Zr6FeGa2 (P-62m), neutral Ga vacancy, 27-atom cell; r2SCAN; density of states within about 0.4 eV of the Fermi energy 1.076 states/eV per atom
ZrRhCuSi2 (I-4m2, tetragonal), neutral Zr antisite on the Rh site (ZrRh), 25-atom cell; r2SCAN; density of states within about 0.4 eV of the Fermi energy 0.437 states/eV per atom